Calculated properties

Compound & System & Method & Remark & Energy of the transition state less that on the clean surface, both relative to the gas [eV] \\
\hline
the reaction Rh(EtCp)(cod)* → Rh(cyclo[C(CHCH3)CHCHCHCH])(cod)* + H* on Rh(211) precovered with 7.9 NH per nm² & 1.78 nm² cell, cod: 1,5-cyclooctadiene & rev-vdW-DF2 & this method missed its lab check on clean surfaces' barriers; it binds differently on the clean surface & 2.52 \\
the reaction Si2Cl6* → SiCl2SiCl3* + Cl* on Si-terminated tetragonal MoSi2(112) precovered with 3.0 (Cp) per nm² & 1.65 nm² cell & r2SCAN+rVV10//rev-vdW-DF2 & the same calculation in rev-vdW-DF2 missed its lab check on clean surfaces' barriers; the layer rearranges into a higher form than its reference, and a lower one may exist; the search may have missed a lower arrangement of the layer; the clean surface's cell may differ in width; the clean surface's value is doubtful; it binds differently on the clean surface & 0.65 \\
reaction WO2Cl2* + Si* → WO2Cl* + SiCl* on Si-terminated tetragonal WSi2(112) precovered with 12.9 O per nm² & in-plane cell area 1.24 nm² & RPBE//rev-vdW-DF2 & the barrier may be far too high, as the path may not begin at the reactant's lowest pose; the surface itself rearranges; the layer rearranges into a higher form than its reference, and a lower one may exist; may include a further rebuilding of the surface; only an estimate, as no saddle converged; it binds differently on the clean surface & 5.64 \\
Al(C2H5)3* → Al(C2H5)2* + C2H5* over Al-terminated θ-phase CuAl2(001), hfac precoverage 2.2 nm⁻² & 1.83 nm² cell, hfac: hexafluoroacetylacetonate & optB88-vdW//rev-vdW-DF2 & the same calculation in rev-vdW-DF2 missed its lab check on clean surfaces' barriers; the barrier may be too high, as the path starts above the reactants' lowest state; the surface itself rearranges; counts from the reactant's rearranged layer; the top may be too high, as its layer is in a higher form than the reactant's; the search may have missed a lower arrangement of the layer; only an estimate, as no saddle converged; it binds differently on the clean surface; the clean surface's cell may differ in width & 0.50 \\